DFT results

| crystal | symmetry | case | functional | remark | result |
|---|---|---|---|---|---|
| clausthalite (PbSe) | - | - | r2SCAN+rVV10 | - | max. EO coefficient r_ij 0.00 pm/V; largest product of the cubed refractive index and the Pockels coefficient 0.00 pm/V; max. EO figure of merit n³r/ε_r (ε_r parallel to the field) 0.00 pm/V |
| La₂(SeO₄)₃ | R3̄c | - | DFT (r2SCAN) | without LO-TO splitting | highest-frequency Γ mode without LO–TO splitting 972 cm⁻¹ |
| Al₂AsP | I4̄2d | at 600 K | DFT (r2SCAN) | - | lattice contribution to the thermal conductivity parallel to a 20 W m-1 K-1; b-axis lattice thermal conductivity 20 W m-1 K-1; κ_lat (c axis) 19 W m-1 K-1 |
| L12 LaSn3 | Pm-3m | - | PBEsol with spin–orbit coupling | - | resistivity temperature coefficient α at room temperature 0.34 % per K; volume resistivity at 77 K 4.7 μΩ·cm; 8 nm wire resistivity at room temperature along the best of three axes 36 μΩ·cm; 300 K current-weighted mean free path of conduction electrons 5.2 nm; Drude momentum relaxation time at room temperature 5.2 fs; Wiedemann–Franz electronic thermal conductivity at room temperature 34 W m-1 K-1 |
| BaSm2NiO5 | Immm | - | r2SCAN+U and HSE06 | - | vibrational frequency with the highest IR intensity 309 cm⁻¹; maximum IR mode intensity 1535 km/mol; IR intensity summed over all modes 6635 km/mol; maximum polar-mode LO frequency ω_LO 759 cm⁻¹ |
| MgGeAs2 | I-42d | - | DFT (r2SCAN) | - | mass-specific heat capacity at room temperature 0.374 J/g·K |
| Zn₂V₃O₈ | P1 | at 300 K | r2SCAN+U | - | median mean free path of heat carriers 84 nm; median group velocity v_g of the heat carriers 3.6 km s⁻¹; median τ_ph (heat carriers) 22 ps |
| AgSiF₅ | C2/c | at 300 K | DFT (r2SCAN) | - | median heat-carrier speed in the least thermally conductive direction 1.5 km s⁻¹; median relaxation time τ of the heat carriers in the most thermally resistive direction 2.3 ps |
| HgCd3Te4 | P-4m2 | - | DFT (r2SCAN) | - | one-dimensional root-mean-square displacement of cadmium at 0 K 4.9 pm; one-dimensional root-mean-square displacement of cadmium at room temperature 15.8 pm; one-dimensional root-mean-square displacement of tellurium at 0 K 4.3 pm; one-dimensional root-mean-square displacement of tellurium at room temperature 13.8 pm; one-dimensional root-mean-square displacement of mercury at 0 K 4.9 pm; one-dimensional root-mean-square displacement of mercury at room temperature 19.6 pm |
| Cs₂RuO₄ | Pnma | - | DFT (r2SCAN) | - | average on-site force constant of Cs 32 N/m; average on-site force constant of Ru 671 N/m; average on-site force constant of O 200 N/m |
| Ba₄CoTaO₈ | Cmmm | - | r2SCAN+U | - | heat of formation -2.89 eV/atom |
| LiMnO₄ | Cmcm | - | DFT (r2SCAN) | - | constant-volume specific heat (Cv, 298 K) 0.849 J/g·K |
| KBN₂H₆ | P2₁ | electrons in the conduction band | HSE06 with spin–orbit coupling | - | maximum power factor per unit relaxation time (PF/τ) at room temperature 11 ×10¹⁰ W/(m K² s); maximum power factor per unit relaxation time (PF/τ) at 600 K 26 ×10¹⁰ W/(m K² s); maximum power factor per unit relaxation time (PF/τ) at 900 K 40 ×10¹⁰ W/(m K² s) |
| D019 ZrNi₃ | P6₃/mmc | - | DFT (r2SCAN) | - | 298 K rms displacement ⟨u_c²⟩^(1/2) of zirconium atoms 0.067 Å; √⟨u_⊥c²⟩ of Zr at 298 K 0.062 Å; 298 K rms displacement ⟨u_c²⟩^(1/2) of nickel atoms 0.068 Å; √⟨u_⊥c²⟩ of Ni at 298 K 0.071 Å |
| Sr₂ZnCoO₂Se₂ | P3m1 | at 300 K | DFT (r2SCAN) | - | κ_L 5.4 W m-1 K-1; κ_lat without phonon-isotope scattering 5.5 W m-1 K-1; lattice thermal conductivity at a crystallite size of 100 nm 4.0 W m-1 K-1; phonon thermal diffusivity D_ph 3.0 mm²/s; volumetric specific heat at constant volume 1.84 MJ/(m³ K); heat-capacity-weighted mean anharmonic linewidth relative to frequency (%) 1.2 |
| LiSbF6 | R-3 | - | DFT (r2SCAN) | - | single-axis rms displacement u_rms (Li, 0 K) 0.091 Å; single-axis rms displacement u_rms (Sb, 0 K) 0.036 Å; single-axis rms displacement u_rms (F, 0 K) 0.067 Å |